Measurements on Sn (phase not stated) find a mean surface energy of 0.685 J/m² (at high temperature, zero creep). We ran PET-OMat-S (machine-learned potential) on the (111) facet of Sn [Fm-3m] (film 8.4 angstroms in thickness) and found that its γ_surf is 0.24 J/m².